Crystal	Space group	Case	Theory	Negative of the reaction energy for H2 uptake [eV per molecule]	H2 mass uptake (step 1) [%]
InCu3La3	Cmcm	species: H2	DFT (r2SCAN)	2.10	0.14
Gd4Sb3	I-43d	species: H2	r²SCAN+rVV10	1.68	0.20